DFT results

Calculations on aqueous [Cu(C5H7NO4)(H2O)3] (square pyramidal, doublet, ligand bound by 1 amine N and 1 carboxyl O; ligand, in any protonation state: L-glutamate) with ωB97M-V/SMD//B3LYP-D4 with no outer waters yield a Wiberg bond index (WBI) for Cu–O(carboxyl) of 0.25, a ligand amine N–Cu Wiberg bond order of 0.26, a minimum copper–water Wiberg bond index of 0.08 and a largest Cu–water Wiberg bond order of 0.17.